| compound | space group | system | method | result |
|---|---|---|---|---|
| Cu | No. 225 | adsorbed S* on the (111) facet, fcc-hollow adsorption of S midway between close-packed steps (type B, triangular microfacet), 3-fold coordinated by terrace Cu, S–S spacing 7.6 Å in the step direction, unreconstructed vicinal (332) with 11.7 Å terraces | GGA-PBEsol | height above the unrelaxed terrace 1.58 Å; shortest S-Cu distance 2.19 Å |
| Ru | No. 194 | Ag impurity on the (0001) surface, stepped (01-19), unreconstructed, step type: A (close-packed, square microfacet), step sequence: alternating A/B, avg. terrace width: 10.5 Å, Ag line density: 1 per 8.1 Å of step, Ag adatom site: terrace hcp hollow | GGA-PBEsol | height above the unrelaxed terrace 2.15 Å; shortest Ag-Ru distance 2.70 Å |